Calculated properties

Compound & Space group & System & Method & Remark & Result & experiment \\
\hline
tetragonal In1 Pd5 Se1 & P4/mmm & - & r2SCAN & - & theoretical density 10.40 g/cm^3; decomposition energy (negative if stable) 1 meV per atom; E$_{coh}$ 4.04 eV/atom; DOS at the Fermi level 0.46 per eV per atom & - \\
orthorhombic Ca2 Pb1 Pd2 & Immm & no spin & r2SCAN & - & theoretical density 7.08 g/cm^3; E$_{coh}$ 3.75 eV/atom; DOS at the Fermi level 0.455 per eV per atom & - \\
triclinic Hf15 Mo1 O48 Zn16 & P1 & - & r2SCAN & the magnetic order is undecided & magnetization M 0.03 Bohr magnetons per atom & - \\
monoclinic Co1 O4 Te1 & P2$_{1}$/c & - & r2SCAN, for its lowest face & - & γ$_{s}$ 0.78 J m-2; surface ionization energy 6.59 eV & - \\
zircon ScVO$_{4}$ & - & - & a search for surface states (r2SCAN) & - & calculated extent of unoccupied surface states into the band gap 0.02 eV; calculated energy by which filled surface states extend into the bandgap 0.37 eV; calculated part of the energy gap E$_{g}$ taken up by surface states 0.39 eV & - \\
hexagonal Ir6 Mg1 Si4 & P-6m2 & - & r2SCAN & - & magnetization M 0.00 Bohr magnetons per atom & - \\
BaCa2In6O12 & P-6 & - & r2SCAN & - & volume 13.2 Å3/atom & - \\
ThCuPO & P4/nmm & - & r2SCAN+rVV10 & - & theoretical density 9.13 g/cm^3; decomposition energy (negative if stable) -54 meV per atom; E$_{coh}$ 6.43 eV/atom; DOS at the Fermi level 0.04 per eV per atom & - \\
orthorhombic As1 Ni4 Y1 & Cmmm & - & r2SCAN & - & calculated bandgap energy 0.00 eV & - \\
rhombohedral Ca1 Hg1 O2 & R-3m & - & r2SCAN & - & theoretical density 6.56 g/cm^3; decomposition energy (negative if stable) -110 meV per atom; E$_{coh}$ 3.98 eV/atom & - \\
tetragonal Ag3 Sb1 Te4 & I-42m & - & r2SCAN+rVV10 & - & volume 32.5 Å3/atom & - \\
orthorhombic Al1 Cu2 In1 Mg28 O32 & Cmmm & temperature: 300, carriers: electrons, doping: 19 & AMSET in r2SCAN & - & electron mobility at 300 K (AMSET) 148 cm²/Vs; thermoelectric power from AMSET for 10¹⁹ electrons/cm³ at 300 K -150 μV K⁻¹; AMSET-calculated power factor (PF) at 300 K, maximised over electron concentration 3.8 μW/(cm K²) & - \\
monoclinic Bi1 S2 (001) surface & C2/m & - & r2SCAN+D4 & - & γ$_{surf}$ 0.27 J m-2 & - \\
AlPO4 & I-4 & - & HSE06 & - & calculated bandgap energy 7.79 eV & AlPO4 (phase not stated): optical gap = 8.1 eV \\
GeSeS & P21/c & (001) surface & r2SCAN & - & γ$_{surf}$ 0.02 J m-2 & - \\
tetragonal Na1 O2 Tb1 & I4$_{1}$/amd & - & rev-vdW-DF2 & - & E$_{f}$ -2.94 eV/atom & - \\